compound & symmetry & case & method & result \\
\hline
Ga2GeS & I-42d & (110) surface, ending in Ga2GeS over Ga2GeS & DFT-r2SCAN & outward displacement of the outermost Ga atoms relative to the slab centre -0.42 Å; outward displacement of the outermost Ge atoms relative to the slab centre 0.50 Å; outward displacement of the outermost S atoms relative to the slab centre -0.05 Å \\
GdH$_{2}$ (gadolinium hydride) & Fm$\bar{3}$m, no. 225 & (100) surface, outermost layer half a plane of Gd, subsurface 2 H & DFT-r2SCAN & outward displacement of the outermost Gd atoms relative to the slab centre -0.22 Å \\
La$_{5}$YP$_{6}$ (lanthanum yttrium phosphide) & C2/m, no. 12 & (010) surface, outermost layer La$_{2}$P$_{2}$, subsurface LaYP$_{2}$ & r2SCAN+rVV10 & outward displacement of the outermost P atoms relative to the slab centre -0.10 Å; outward displacement of the outermost La atoms relative to the slab centre -0.14 Å \\
ZnMnS$_{2}$ (zinc manganese sulfide) & P3m1, no. 156 & (11$\bar{2}$0) surface, outermost layer ZnMnS$_{2}$, subsurface ZnMnS$_{2}$ & DFT-r2SCAN & outward displacement of the outermost Mn atoms relative to the slab centre -0.40 Å; outward displacement of the outermost Zn atoms relative to the slab centre -0.47 Å \\
PdHfF$_{6}$ (palladium hafnium fluoride) & R$\bar{3}$, no. 148 & (01$\bar{1}$2) surface, outermost layer F, subsurface 2 F & DFT-r2SCAN & outward displacement of the outermost F atoms relative to the slab centre -0.07 Å \\
CaV3O7 & Pnma & (201) surface, ending in O (out of VO) over O, CaO2, CaVO2, V (out of VO) and 2 O & r2SCAN+U & outward displacement of the outermost O atoms relative to the slab centre -0.17 Å \\
RbCuO2 & Cmcm & (010) surface, ending in Rb over 2 O & DFT-r2SCAN & outward displacement of the outermost Rb atoms relative to the slab centre -0.16 Å \\
Pd$_{5}$AuGe (palladium gold germanide) & P4/mmm, no. 123 & (112) surface, outermost layer 2 Pd, subsurface PdAuGe & DFT-r2SCAN & outward displacement of the outermost Pd atoms relative to the slab centre -0.06 Å \\
V$_{5}$SiC$_{2}$ & I4/mcm, no. 140 & (102) surface, outermost layer C, subsurface V & DFT-r2SCAN & outward displacement of the outermost C atoms relative to the slab centre -0.05 Å \\
LaMnSiN & P4/nmm, no. 129 & (101) surface, outermost layer La, subsurface Mn & DFT-r2SCAN & outward displacement of the outermost La atoms relative to the slab centre -0.19 Å \\
CuAuSe$_{4}$ (copper gold selenide) & P2$_{1}$/m, no. 11 & (10$\bar{1}$) surface, outermost layer Se, subsurface 2 Se & DFT-r2SCAN & outward displacement of the outermost Se atoms relative to the slab centre 0.03 Å \\
Mg3Hf2ZrN6 & C2/m & (10-1) surface, ending in Mg3Hf2ZrN6 over Mg3Hf2ZrN6 & DFT-r2SCAN & outward displacement of the outermost N atoms relative to the slab centre -0.02 Å; outward displacement of the outermost Mg atoms relative to the slab centre -0.05 Å; outward displacement of the outermost Hf atoms relative to the slab centre -0.08 Å; outward displacement of the outermost Zr atoms relative to the slab centre -0.04 Å \\
Ba2PtZn3 & Fmmm & (111) surface, ending in 2 Zn over 2 Ba & DFT-r2SCAN & outward displacement of the outermost Zn atoms relative to the slab centre -0.22 Å \\
CaBi$_{2}$O$_{6}$ (calcium bismuth oxide) & P4$_{2}$/mnm, no. 136 & (001) surface, outermost layer half a plane of CaO$_{2}$, subsurface Bi & DFT-r2SCAN & outward displacement of the outermost Ca atoms relative to the slab centre -0.08 Å \\
Cr3Si-type Nb$_{3}$Sb & - & (110) surface, outermost layer half a plane of Sb, subsurface Nb & DFT-r2SCAN & outward displacement of the outermost Sb atoms relative to the slab centre -0.04 Å \\
CoPt intermetallic & Pmma, no. 51 & (101) surface, outermost layer Co, subsurface Pt & DFT-r2SCAN & outward displacement of the outermost Co atoms relative to the slab centre -0.26 Å \\